Calculated properties

| Formula | Symmetry | System | Method | Density of states within about 0.4 eV of the Fermi level [states/eV per atom] |
|---|---|---|---|---|
| HfRhNi4 | F-43m, #216 | Cu_Rh center, 1 out of 4 | r2SCAN+SOC | 1.060 |